Calculated properties

We ran DFT-LDA on In3P2As (space group Pmn21) and found that its volume is 25.5 Å3/atom.

We ran revTPSS on ZnLaSi (space group P-6m2) and found that its volume is 21.8 Å3/atom.

We ran HSE06 hybrid DFT on ordered PbSe0.5Te0.5 (space group R-3m) (-3% biaxial strain in the (0001) plane) and found that its volume is 30.9 Å3/atom.

We ran r2SCAN+D3(BJ) on SnCa6O8 (space group Fm-3m) and found that its volume is 14.3 Å3/atom.

We ran DFT-LDA on TaB4 (space group P63/mmc) and found that its volume is 8.5 Å3/atom.

We ran r2SCAN meta-GGA on ordered AlSb0.5As0.5 (space group P4/mmm) (+1.2% uniaxial strain along [110]) and found that its volume is 21.1 Å3/atom.

When ZrIrNiSi2 (space group I-4m2) is calculated with HSE06 hybrid DFT, the volume is 14.4 Å3/atom.

We ran GGA-PBEsol on ordered Zr0.5Ti1.5FeAl3 (space group R3m) and found that its volume is 15.1 Å3/atom.

We ran GGA-PBEsol on Mg3Sr2O5 (space group Immm) (+1.6% uniaxial strain along [001]) and found that its volume is 12.9 Å3/atom.

When Ni4PdCo (space group P2/m) is calculated with HSE06 hybrid DFT (remark: doubtful: it relaxed to a cell whose proportions differ from the given one's by over 8%), the volume is 12.2 Å3/atom.

We ran GGA-PBEsol on Nb2ZnC (space group P63/mmc) (-1% biaxial strain in the (10-10) plane) and found that its volume is 14.0 Å3/atom.

When MgY2In (space group Immm) is calculated with GGA-PBEsol, the volume is 25.6 Å3/atom.

We ran DFT-LDA on NiSc2P (space group Amm2) and found that its volume is 15.6 Å3/atom.

When LuHfSbO6 (space group P312) is calculated with r2SCAN meta-GGA, the volume is 12.9 Å3/atom.

When InPd2Mn (space group Fm-3m) (-0.75% biaxial strain in the (001) plane) is calculated with r2SCAN meta-GGA, the volume is 16.2 Å3/atom.

When Ca3LaCd4Si4 (space group C2/m) is calculated with r2SCAN meta-GGA, the volume is 23.9 Å3/atom.